Computed values

At the r²SCAN+rVV10 level, the Ga_Si defect (site 2 of 2) in α-Si3N4 (P31c, No. 159) (sublattice concentration 1/12) (remark: doubtful: it includes the strain energy of another functional's geometry) shows a substitution energy E_sub of 3.90 eV.

At the PBE level, the Ga_Si defect in Pt2Si (platinum silicide) (I4/mmm, No. 139) (sublattice concentration 1/8) (remark: doubtful: it includes the strain energy of another functional's geometry) shows a substitution energy E_sub of 0.53 eV.

According to WC, the Cd_Mg defect in a sheet of MgH2O2 (sublattice concentration 1/7) (remark: doubtful: it includes the strain energy of another functional's geometry) has a substitution energy E_sub of 3.78 eV.

According to PET-OMat-S (machine-learned potential), the Al_Ge defect in SnGeSiN4 (Imma, No. 74) (sublattice concentration 1/4) has a substitution energy E_sub of -1.54 eV.

At the PBEsol level, the S_Te defect in ordered W0.5Mo0.5SeTe (P-6m2, No. 187) (sublattice concentration 1/8) (remark: doubtful: it includes the strain energy of another functional's geometry) shows a substitution energy E_sub of -1.17 eV.

At the PET-OMat-S+D3(BJ) (machine-learned potential) level, the Cl_S defect (site 4 of 7) in ordered W0.5Mo0.5S1.75Se0.25 (Cm, No. 8) (sublattice concentration 1/14) shows a substitution energy E_sub of 0.64 eV.

According to PBE+D3(BJ), Se substituting for P in Ga3PAs2 (P3m1) (1 in 4) (remark: doubtful: it includes the strain energy of another functional's geometry) has a substitution energy E_sub of 0.42 eV.

According to PBE, the N_O defect in Ba2ZnMoO6 (barium zinc molybdenum oxide) (Fm-3m, No. 225) (sublattice concentration 1/24) has a substitution energy E_sub of 4.87 eV.

At the PBE level, the As_S defect (next to 3 Ti) in TiSnS4 (titanium tin sulfide) (P-3m1, No. 164) (-1.2% biaxial strain in the (0001) plane, 1/16 doping) (remark: doubtful: it includes the strain energy of another functional's geometry) shows a substitution energy E_sub of 2.12 eV.

According to LAK, the Bi_Sn defect in Sn2CSi (P-4m2, No. 115) (sublattice concentration 1/16) (remark: doubtful: it includes the strain energy of another functional's geometry) has a substitution energy E_sub of 1.26 eV.

According to LDA, Cd substituting for Ga in chalcopyrite CuGaSe2 (I-42d) (1 in 8) has a substitution energy E_sub of 0.61 eV.

At the LAK level, the Zr_Mn defect in MnB2 (manganese boride) (P6/mmm, No. 191) (sublattice concentration 1/8) (remark: doubtful: it includes the strain energy of another functional's geometry) shows a substitution energy E_sub of -1.02 eV.